Calculated properties

r²SCAN+rVV10 predicts that InSSe in P21/c has an energy above hull of 94 meV/atom, a cohesive energy of 3.33 eV/atom and a density of 4.84 g/cm³.
r2SCAN predicts that Cu3Gd3Sb4 in I-43d (evaluated at temperature T = 600 K) has a cubic forces at classical thermal displacements percent of harmonic of 24, a four phonon percent of heat carrying phonons scattering of 8 and a tunnelling percent of conductivity of 17.